LaAu3In4 (P4/mmm) was studied in PBEsol + SOC, where its electron phonon coupling lambda equals 0.49, its three lowest branches share of lambda equals 31 %, its superconducting temperature equals 0.47 K, its superconducting temperature anisotropic equals 0.48 K, its superconducting temperature by McMillan's formula equals 0.55 K and its superconducting temperature by Allen and Dynes formula equals 0.56 K.